Simulation summary

CoNiZnGe (space group F-43m), (110) surface, 8.1 Å film | HSE06 | WF: 4.72 eV